- amorphous In2O3 on 4H-SiC: r2SCAN with hybrid band edges (remark: a learned potential made the glass) hole barrier from 4H-SiC into In2O3 2.187 eV